DFT results

DFT-PBE gives tetragonal CuVOTe (space group P4/nmm, #129) (+0.5% biaxial strain in the (001) plane) a magnetic moment of 0.52 μB/atom.
DFT-PBE gives CdZnSSe (space group Pmm2) a bulk modulus B of 56 GPa.
PBE+D3(BJ) predicts that tetragonal NbAs$_2$ (space group I4/mmm, #139) has a calculated density of 8.279 g/cm3, an average nearest-neighbor distance of 2.755 angstrom, a lattice parameter a of 3.393 angstrom, a lattice parameter c of 8.458 angstrom and a mean Nb-site bond distance (CN = 8) of 2.765 angstrom. In experiments on NbAs2 (monoclinic, C2/m), the density is 7.41 g/cm³.
HSE06@PBE gives PbMgSSe (space group R3m) (at 4 GPa) a computed minimum direct energy gap of 2.898 eV.
DFT-PBE predicts that cubic Sn$_5$Si$_3$ (space group P$\bar{4}$3m, #215) has a bulk modulus B of 49 GPa.
DFT-PBE gives 1T-VTe$_2$ (remark: doubtful: it includes the strain energy of another functional's geometry) a formation enthalpy of -0.29 eV per atom.
DFT-PBE gives an atomically thin sheet of TaSnS$_3$Se (+4% biaxial strain in its plane) a work function Φ of 5.56 eV.
DFT-r2SCAN gives trigonal Ge$_2$SbGaTe$_5$ (space group P3m1, #156) (-3% biaxial strain in the (0001) plane) (remark: doubtful) a DOS within ~0.2 eV of E$_F$ of 0.323 states/eV per atom.